Rh2CoGa [Fm-3m], (110) surface by r²SCAN -> work function Φ 4.7 eV